Simulation summary

Calculations on La₄CoAu₃ (P4/mmm, No. 123) with r2SCAN yield a first-neighbor distance r(La–Co) of 3.15 Å and a first-neighbor distance r(La–Au) of 3.25 Å.
Calculations on Sr₁₆Cu₈O₂₃ (P1̄, No. 2) with r2SCAN yield a first-neighbor distance r(Cu–O) of 1.88 Å and a first-neighbor distance r(Sr–O) of 2.46 Å.
Calculations on Sc₄SnSbN₂ (P6̄m2, No. 187) with r2SCAN yield a first-neighbor distance r(Sc–N) of 2.24 Å, a first-neighbor distance r(Sc–Sb) of 3.02 Å and a first-neighbor distance r(Sc–Sn) of 3.08 Å.
With r2SCAN+rVV10, we obtain for K₂CuGeBr₅ (Cmc2₁, No. 36) a first-neighbor distance r(Cu–Br) of 2.37 Å, a first-neighbor distance r(Ge–Br) of 2.63 Å and a first-neighbor distance r(K–Br) of 3.17 Å.
Calculations on Ba₂Sn (Fm3̄m, No. 225) with r2SCAN yield a first-neighbor distance r(Ba–Sn) of 3.65 Å.
With r2SCAN+rVV10, we obtain for LaEu₂SnN (P4/mmm, No. 123) a first-neighbor distance r(Eu–N) of 2.52 Å, a first-neighbor distance r(La–N) of 2.53 Å and a first-neighbor distance r(La–Sn) of 3.56 Å.
Calculations on tetradymite (Bi14Te13S8) (R-3) with r2SCAN+rVV10 yield a first-neighbor distance r(Bi–S) of 2.74 Å and a first-neighbor distance r(Bi–Te) of 3.01 Å.
Calculations on Pt₄Cu₃Sn (I4/mmm, No. 139) with r2SCAN yield a first-neighbor distance r(Pt–Cu) of 2.62 Å and a first-neighbor distance r(Pt–Sn) of 2.74 Å.
Calculations on Nb₃In (P4/mmm, No. 123) with r2SCAN yield a first-neighbor distance r(Nb–In) of 2.90 Å and a dNN(Nb–Nb) of 2.90 Å.
Calculations on GeSbF₅ (P1, No. 1) with r2SCAN+rVV10 yield a first-neighbor distance r(Ge–F) of 1.81 Å and a first-neighbor distance r(Sb–F) of 1.93 Å.
Calculations on RbYHgI₆ (P312, No. 149) with r2SCAN+rVV10 yield a first-neighbor distance r(Hg–I) of 3.03 Å, a first-neighbor distance r(Y–I) of 3.03 Å and a first-neighbor distance r(Rb–I) of 3.58 Å.
With r2SCAN, we obtain for AgGa₁₄Al (P4/mmm, No. 123) a dNN(Ga–Ga) of 2.88 Å, a first-neighbor distance r(Ag–Ga) of 2.90 Å and a first-neighbor distance r(Ga–Al) of 2.90 Å.